Simulation summary

crystal  space group  method  density [g/cm3]  E_hull (compound itself excluded from the hull) [meV per atom]  cohesive energy of the solid [eV/atom]  DOS at the Fermi level [per eV per atom]
V5Se8  C2/m, #12  r2SCAN+rVV10  5.69  -18  4.55  0.06